Relaxed structures from a DFT study of Te on P's site at the P core of the Lomer edge dislocation in GaP (F-43m)

They can include metastable forms and reference structures, such as a clean host or a free molecule. Learned potentials proposed many of the starting structures, and made any amorphous part.

The defect in the dipole's cell (Ga280P279Te, net moment 1 μB), relaxed in r2SCAN:
560
Lattice="19.1433 -19.3605 -1.9294 19.1434 19.3605 1.9258 0 0 15.4207" pbc="T T T"
Ga 19.227 -17.131 -0.223
P 21.244 -15.868 -0.026
P 17.364 -15.813 -0.027
Ga 23.499 -11.792 -0.004
Ga 15.911 -11.661 -0.001
Ga 19.666 -11.749 -0.006
Ga 12.148 -11.508 0
P 25.495 -10.456 -0.003
P 21.602 -10.374 -0.002
P 10.209 -10.256 0
P 14.077 -10.256 0
P 17.822 -10.327 -0.002
Ga 8.296 -6.415 -0.001
Ga 12.119 -6.411 -0.001
Ga 15.873 -6.305 -0.001
Ga 19.595 -6.214 -0.002
Ga 23.454 -6.203 -0.003
Ga 31.298 -6.162 -0.012
Ga 27.374 -6.147 -0.006
P 10.205 -5.158 -0.001
P 6.458 -5.024 -0.001
P 13.955 -5.021 -0.001
P 17.658 -4.836 -0.002
P 21.471 -4.823 -0.002
P 25.359 -4.774 -0.002
P 33.317 -4.806 -0.021
P 29.337 -4.699 -0.01
Ga 8.999 -1.189 -0.001
Ga 11.42 -1.189 -0.001
Ga 5.334 -0.792 -0.002
Ga 15.093 -0.79 -0.001
Ga 1.485 -0.707 -0.007
Ga 18.95 -0.712 -0.001
Ga 22.837 -0.668 -0.001
Ga 35.838 -0.667 -0.014
Ga 26.783 -0.578 -0.002
Ga 31.899 -0.588 -0.003
Te 18.698 -18.636 1.926
Ga 17.605 -14.482 1.926
Ga 21.407 -14.516 1.926
P 23.418 -13.191 1.925
P 19.554 -13.114 1.926
P 15.841 -12.989 1.926
Ga 10.208 -8.964 1.927
Ga 14.068 -8.962 1.926
Ga 17.826 -8.987 1.926
Ga 21.604 -8.985 1.926
Ga 25.484 -9.026 1.926
P 8.273 -7.705 1.927
P 12.14 -7.701 1.927
P 15.947 -7.62 1.926
P 19.692 -7.583 1.926
P 23.535 -7.607 1.926
P 27.413 -7.575 1.926
Ga 10.206 -3.88 1.926
Ga 6.579 -3.717 1.927
Ga 13.839 -3.714 1.926
Ga 17.467 -3.479 1.926
Ga 21.288 -3.447 1.926
Ga 25.226 -3.371 1.925
Ga 33.409 -3.422 1.902
Ga 29.329 -3.249 1.907
P 8.45 -2.425 1.927
P 11.963 -2.429 1.926
P 4.918 -2.127 1.927
P 15.497 -2.127 1.926
P 19.286 -2.062 1.926
P 35.493 -2.104 1.87
P 23.146 -2.031 1.926
P 27.151 -1.93 1.924
P 31.511 -1.947 1.916
Ga 7.874 1.834 1.924
Ga 12.562 1.829 1.926
Ga 3.912 2.016 1.91
Ga 16.533 2.012 1.926
Ga 20.393 2.06 1.926
Ga 24.171 2.122 1.927
Ga 34.547 2.119 1.918
Ga 27.704 2.57 1.927
Ga 31.011 2.56 1.931
P 10.21 2.982 1.926
P 6.002 3.334 1.925
P 14.427 3.328 1.927
P 18.377 3.44 1.927
P 22.191 3.499 1.924
P 25.761 3.77 1.925
P 32.955 3.767 1.925
P 29.362 4.111 1.927
Ga 8.269 7.413 1.926
Ga 12.145 7.408 1.926
Ga 16.065 7.549 1.926
Ga 19.901 7.589 1.926
Ga 23.651 7.688 1.926
Ga 27.416 7.849 1.926
P 10.206 8.873 1.926
P 14.065 8.894 1.926
P 17.963 8.97 1.926
P 21.738 9.023 1.926
P 25.483 9.097 1.926
Ga 23.691 13.042 1.923
Ga 16.095 13.141 1.924
Ga 19.961 13.133 1.924
P 18.082 14.527 1.923
P 21.901 14.509 1.916
Ga 22.101 15.858 3.84
P 20.278 17.281 3.838
P 21.244 -15.868 3.878
P 17.365 -15.813 3.88
Ga 23.499 -11.793 3.855
Ga 15.911 -11.661 3.854
Ga 19.666 -11.749 3.859
Ga 12.148 -11.508 3.854
P 25.495 -10.458 3.852
P 21.601 -10.374 3.853
P 10.209 -10.255 3.854
P 14.077 -10.256 3.853
P 17.822 -10.327 3.854
Ga 8.295 -6.415 3.855
Ga 12.118 -6.411 3.854
Ga 15.872 -6.305 3.854
Ga 19.595 -6.214 3.854
Ga 23.454 -6.202 3.853
Ga 27.377 -6.134 3.853
Ga 31.296 -6.146 3.852
P 10.205 -5.158 3.854
P 6.457 -5.024 3.855
P 13.954 -5.021 3.854
P 17.658 -4.836 3.854
P 21.471 -4.823 3.853
P 25.357 -4.77 3.853
P 33.32 -4.792 3.852
P 29.338 -4.669 3.852
Ga 9.004 -1.191 3.854
Ga 11.424 -1.192 3.854
Ga 35.541 -0.874 3.852
Ga 1.638 -0.826 3.855
Ga 5.356 -0.793 3.855
Ga 15.093 -0.79 3.854
Ga 18.948 -0.711 3.854
Ga 22.834 -0.665 3.853
Ga 26.775 -0.582 3.853
Ga 31.877 -0.616 3.852
P 7.441 0.52 3.855
P 12.991 0.514 3.854
P 3.557 0.681 3.856
P 16.896 0.667 3.854
P 20.772 0.715 3.854
P 24.651 0.795 3.853
P 33.979 0.818 3.852
P 28.225 1.287 3.853
P 30.459 1.275 3.852
Ga 10.209 4.448 3.854
Ga 6.158 4.716 3.855
Ga 14.265 4.71 3.854
Ga 18.164 4.805 3.854
Ga 21.975 4.855 3.853
Ga 25.662 5.089 3.853
Ga 33.049 5.091 3.853
Ga 29.356 5.36 3.853
P 8.25 5.967 3.854
P 12.168 5.963 3.854
P 16.153 6.154 3.854
P 20.015 6.223 3.854
P 23.724 6.365 3.853
P 27.423 6.567 3.853
P 31.289 6.569 3.853
Ga 10.2 10.315 3.854
Ga 14.066 10.323 3.855
Ga 17.955 10.358 3.854
Ga 21.734 10.361 3.853
Ga 25.492 10.389 3.853
P 16.02 11.74 3.853
P 23.611 11.733 3.853
P 12.133 11.778 3.854
P 19.865 11.767 3.853
Ga 18.257 15.891 3.857
Ga 19.227 -17.132 4.073
P 18.798 -18.645 5.824
Ga 17.59 -14.457 5.805
Ga 21.424 -14.508 5.812
P 23.426 -13.181 5.789
P 19.559 -13.111 5.789
P 15.829 -12.972 5.79
Ga 10.208 -8.964 5.782
Ga 14.068 -8.962 5.781
Ga 17.825 -8.987 5.782
Ga 21.603 -8.985 5.783
Ga 25.484 -9.026 5.78
P 8.273 -7.705 5.782
P 12.14 -7.701 5.781
P 15.947 -7.62 5.782
P 19.692 -7.583 5.781
P 23.535 -7.607 5.781
P 27.413 -7.575 5.779
Ga 10.206 -3.879 5.782
Ga 6.578 -3.717 5.783
Ga 13.839 -3.714 5.782
Ga 17.467 -3.479 5.781
Ga 21.288 -3.447 5.781
Ga 25.226 -3.371 5.781
Ga 33.409 -3.422 5.803
Ga 29.33 -3.248 5.796
P 8.45 -2.425 5.782
P 11.963 -2.429 5.783
P 4.918 -2.127 5.783
P 15.497 -2.126 5.781
P 19.286 -2.062 5.781
P 35.493 -2.104 5.833
P 23.147 -2.031 5.781
P 27.151 -1.93 5.781
P 31.511 -1.947 5.789
Ga 7.874 1.834 5.785
Ga 12.562 1.829 5.782
Ga 3.913 2.016 5.801
Ga 16.532 2.013 5.781
Ga 20.393 2.06 5.781
Ga 24.17 2.122 5.78
Ga 34.548 2.119 5.786
Ga 27.704 2.569 5.779
Ga 31.011 2.56 5.773
P 10.21 2.983 5.783
P 6.003 3.334 5.785
P 14.427 3.328 5.782
P 18.376 3.44 5.782
P 22.191 3.499 5.783
P 25.761 3.77 5.782
P 32.955 3.767 5.78
P 29.361 4.111 5.778
Ga 8.269 7.412 5.783
Ga 12.145 7.407 5.782
Ga 16.065 7.548 5.782
Ga 19.901 7.589 5.781
Ga 23.651 7.688 5.781
Ga 27.416 7.849 5.78
P 10.206 8.871 5.782
P 14.065 8.892 5.782
P 17.963 8.97 5.781
P 21.738 9.023 5.781
P 25.483 9.097 5.781
Ga 23.687 13.047 5.781
Ga 16.088 13.14 5.782
Ga 19.963 13.132 5.781
P 18.078 14.522 5.782
P 21.898 14.518 5.781
Ga 19.177 -17.283 7.738
P 21.195 -15.908 7.713
P 17.376 -15.847 7.709
Ga 23.502 -11.787 7.716
Ga 15.906 -11.652 7.716
Ga 19.665 -11.747 7.716
Ga 12.147 -11.507 7.709
P 25.498 -10.452 7.711
P 21.602 -10.372 7.712
P 10.208 -10.255 7.709
P 17.822 -10.324 7.712
P 14.072 -10.25 7.712
Ga 8.295 -6.415 7.71
Ga 12.118 -6.41 7.708
Ga 15.872 -6.304 7.709
Ga 19.595 -6.213 7.708
Ga 23.454 -6.202 7.708
Ga 31.298 -6.162 7.717
Ga 27.375 -6.146 7.71
P 10.205 -5.158 7.709
P 6.458 -5.024 7.71
P 13.954 -5.021 7.709
P 17.658 -4.835 7.708
P 21.472 -4.822 7.708
P 25.359 -4.773 7.708
P 33.318 -4.806 7.726
P 29.338 -4.697 7.713
Ga 8.999 -1.189 7.71
Ga 11.42 -1.19 7.71
Ga 5.334 -0.792 7.713
Ga 15.093 -0.79 7.709
Ga 1.485 -0.707 7.718
Ga 18.95 -0.712 7.709
Ga 22.837 -0.668 7.708
Ga 35.839 -0.666 7.718
Ga 26.783 -0.578 7.707
Ga 31.899 -0.588 7.708
P 7.429 0.517 7.711
P 12.991 0.514 7.71
P 3.529 0.669 7.718
P 16.897 0.667 7.709
P 20.774 0.714 7.709
P 24.658 0.79 7.708
P 34.038 0.798 7.711
P 28.234 1.292 7.708
P 30.473 1.294 7.708
Ga 10.21 4.449 7.711
Ga 6.16 4.719 7.715
Ga 14.265 4.711 7.71
Ga 18.164 4.806 7.709
Ga 21.972 4.856 7.709
Ga 25.661 5.09 7.709
Ga 33.047 5.093 7.707
Ga 29.356 5.358 7.706
P 8.252 5.968 7.711
P 12.168 5.963 7.71
P 16.154 6.154 7.71
P 20.013 6.225 7.709
P 23.723 6.365 7.709
P 27.423 6.567 7.707
P 31.286 6.57 7.707
Ga 10.2 10.316 7.71
Ga 14.067 10.323 7.709
Ga 17.955 10.358 7.709
Ga 21.734 10.361 7.709
Ga 25.491 10.389 7.708
P 16.02 11.74 7.71
P 23.611 11.733 7.708
P 12.133 11.778 7.71
P 19.865 11.767 7.709
Ga 18.258 15.891 7.705
Ga 22.101 15.857 7.722
P 20.278 17.281 7.725
P 18.786 -18.647 9.636
Ga 17.589 -14.489 9.636
Ga 21.404 -14.535 9.636
P 23.413 -13.193 9.635
P 19.55 -13.124 9.636
P 15.836 -12.985 9.637
Ga 10.208 -8.964 9.637
Ga 14.064 -8.956 9.637
Ga 17.825 -8.983 9.637
Ga 21.605 -8.981 9.637
Ga 25.487 -9.023 9.638
P 8.273 -7.705 9.638
P 12.137 -7.697 9.637
P 15.946 -7.617 9.637
P 19.692 -7.58 9.636
P 23.537 -7.605 9.636
P 27.415 -7.574 9.639
Ga 10.207 -3.88 9.637
Ga 6.578 -3.717 9.638
Ga 13.839 -3.713 9.637
Ga 17.468 -3.479 9.636
Ga 21.29 -3.447 9.636
Ga 25.229 -3.371 9.635
Ga 33.457 -3.38 9.636
Ga 29.341 -3.244 9.627
P 8.45 -2.426 9.637
P 11.963 -2.428 9.638
P 4.919 -2.128 9.639
P 15.497 -2.127 9.637
P 19.287 -2.062 9.636
P 23.149 -2.031 9.636
P 35.549 -2.039 9.637
P 27.155 -1.929 9.634
P 31.536 -1.934 9.636
Ga 7.866 1.833 9.639
Ga 12.56 1.829 9.637
Ga 3.895 2.022 9.645
Ga 16.533 2.012 9.636
Ga 20.394 2.059 9.636
Ga 24.173 2.12 9.636
Ga 34.542 2.13 9.64
Ga 27.705 2.568 9.638
Ga 31.007 2.567 9.638
P 10.209 2.981 9.637
P 5.995 3.332 9.639
P 14.427 3.328 9.637
P 18.377 3.439 9.636
P 22.193 3.497 9.635
P 25.762 3.768 9.636
P 32.948 3.772 9.635
P 29.357 4.115 9.636
Ga 8.27 7.414 9.639
Ga 12.146 7.409 9.638
Ga 16.065 7.549 9.637
Ga 19.901 7.589 9.637
Ga 23.651 7.688 9.636
Ga 27.415 7.85 9.635
P 10.207 8.874 9.638
P 14.066 8.895 9.638
P 17.963 8.971 9.637
P 21.738 9.023 9.637
P 25.483 9.097 9.636
Ga 23.691 13.042 9.639
Ga 16.095 13.141 9.639
Ga 19.961 13.133 9.638
P 18.082 14.528 9.639
P 21.901 14.509 9.646
Ga 19.177 -17.283 11.535
P 21.195 -15.908 11.558
P 17.376 -15.847 11.564
Ga 23.501 -11.789 11.556
Ga 15.905 -11.652 11.557
Ga 19.665 -11.748 11.557
Ga 12.147 -11.507 11.565
P 25.497 -10.457 11.56
P 21.601 -10.373 11.56
P 10.208 -10.255 11.565
P 17.822 -10.324 11.562
P 14.072 -10.25 11.562
Ga 8.296 -6.415 11.565
Ga 12.118 -6.41 11.566
Ga 15.872 -6.304 11.565
Ga 19.595 -6.213 11.564
Ga 23.455 -6.201 11.564
Ga 27.38 -6.133 11.564
Ga 31.31 -6.138 11.563
P 10.205 -5.158 11.566
P 6.459 -5.025 11.565
P 13.954 -5.02 11.565
P 17.658 -4.835 11.564
P 21.472 -4.822 11.564
P 25.36 -4.769 11.564
P 33.338 -4.779 11.563
P 29.346 -4.668 11.563
Ga 8.998 -1.188 11.565
Ga 11.419 -1.189 11.565
Ga 5.328 -0.788 11.565
Ga 15.093 -0.789 11.564
Ga 1.47 -0.71 11.566
Ga 18.95 -0.711 11.564
Ga 22.838 -0.667 11.564
Ga 35.859 -0.667 11.562
Ga 26.782 -0.581 11.563
Ga 31.923 -0.588 11.563
P 7.427 0.516 11.565
P 12.99 0.514 11.565
P 3.522 0.67 11.566
P 16.897 0.667 11.564
P 20.775 0.714 11.564
P 24.658 0.792 11.564
P 34.049 0.8 11.562
P 28.237 1.287 11.563
P 30.475 1.285 11.562
Ga 10.209 4.448 11.565
Ga 6.155 4.719 11.565
Ga 14.266 4.71 11.564
Ga 18.165 4.805 11.564
Ga 21.976 4.853 11.564
Ga 25.662 5.089 11.563
Ga 33.045 5.095 11.563
Ga 29.354 5.362 11.563
P 8.249 5.966 11.564
P 12.168 5.962 11.564
P 16.154 6.153 11.564
P 20.015 6.222 11.564
P 23.724 6.365 11.563
P 27.422 6.568 11.563
P 31.285 6.573 11.563
Ga 10.201 10.315 11.568
Ga 14.07 10.323 11.568
Ga 17.956 10.358 11.566
Ga 21.734 10.361 11.564
Ga 25.493 10.387 11.565
P 16.023 11.741 11.567
P 23.613 11.73 11.566
P 12.135 11.775 11.573
P 19.865 11.767 11.566
Ga 18.267 15.908 11.564
Ga 22.094 15.877 11.566
P 20.272 17.296 11.564
P 18.798 -18.645 13.448
Ga 17.59 -14.458 13.468
Ga 21.423 -14.508 13.46
P 23.426 -13.181 13.483
P 19.559 -13.111 13.485
P 15.829 -12.972 13.484
Ga 10.209 -8.965 13.493
Ga 14.068 -8.962 13.493
Ga 17.825 -8.987 13.491
Ga 21.603 -8.986 13.489
Ga 25.484 -9.028 13.487
P 8.273 -7.705 13.493
P 12.14 -7.701 13.493
P 15.947 -7.62 13.492
P 19.692 -7.583 13.491
P 23.535 -7.608 13.49
P 27.412 -7.577 13.486
Ga 10.206 -3.879 13.493
Ga 6.578 -3.716 13.492
Ga 13.839 -3.713 13.493
Ga 17.468 -3.478 13.492
Ga 21.29 -3.447 13.492
Ga 25.229 -3.371 13.492
Ga 33.457 -3.381 13.49
Ga 29.341 -3.244 13.499
P 8.45 -2.426 13.492
P 11.963 -2.427 13.492
P 4.918 -2.128 13.492
P 15.497 -2.126 13.492
P 19.287 -2.062 13.492
P 23.149 -2.031 13.492
P 35.548 -2.039 13.487
P 27.156 -1.929 13.492
P 31.536 -1.934 13.49
Ga 7.866 1.833 13.491
Ga 12.56 1.829 13.492
Ga 3.894 2.022 13.487
Ga 16.533 2.012 13.492
Ga 20.393 2.06 13.492
Ga 24.173 2.121 13.491
Ga 34.541 2.13 13.485
Ga 27.705 2.568 13.489
Ga 31.007 2.567 13.487
P 10.209 2.981 13.492
P 5.995 3.333 13.491
P 14.427 3.328 13.492
P 18.377 3.44 13.492
P 22.193 3.498 13.493
P 25.762 3.769 13.491
P 32.948 3.773 13.49
P 29.356 4.115 13.49
Ga 8.269 7.411 13.491
Ga 12.146 7.406 13.492
Ga 16.067 7.547 13.492
Ga 19.901 7.587 13.491
Ga 23.651 7.688 13.491
Ga 27.416 7.848 13.492
P 10.206 8.868 13.492
P 14.067 8.889 13.492
P 17.964 8.968 13.491
P 21.738 9.022 13.491
P 25.484 9.094 13.491
Ga 23.687 13.048 13.491
Ga 16.101 13.148 13.492
Ga 19.962 13.137 13.492
P 18.085 14.532 13.492
P 21.899 14.518 13.492
P 7.429 0.517 15.419
P 12.991 0.514 15.419
P 3.529 0.669 15.414
P 16.897 0.667 15.419
P 20.774 0.715 15.419
P 24.658 0.79 15.419
P 34.038 0.798 15.414
P 28.234 1.292 15.419
P 30.473 1.294 15.417
Ga 10.21 4.448 15.419
Ga 6.159 4.719 15.416
Ga 14.266 4.71 15.42
Ga 18.165 4.805 15.42
Ga 21.973 4.856 15.419
Ga 25.662 5.09 15.418
Ga 33.047 5.093 15.418
Ga 29.356 5.358 15.42
P 8.251 5.967 15.42
P 12.168 5.962 15.42
P 16.154 6.154 15.42
P 20.014 6.224 15.419
P 23.724 6.365 15.418
P 27.423 6.567 15.42
P 31.286 6.57 15.419
Ga 10.201 10.314 15.416
Ga 14.07 10.322 15.417
Ga 17.957 10.357 15.418
Ga 21.734 10.361 15.418
Ga 25.493 10.388 15.418
P 16.023 11.74 15.417
P 23.613 11.73 15.416
P 12.135 11.774 15.412
P 19.865 11.766 15.418
Ga 18.267 15.908 15.42
Ga 22.094 15.877 15.417
P 20.272 17.296 15.419
